DFT results

* Ca4TeSe3 (space group R-3m), on the lattice of Sr4TeSe3: DFT-PBEsol calculated min. direct gap 1.996 eV